Computed values

La3Al2B3O12 (space group Ia-3d) | DFT-HSE06 | calculated least direct gap 3.63 eV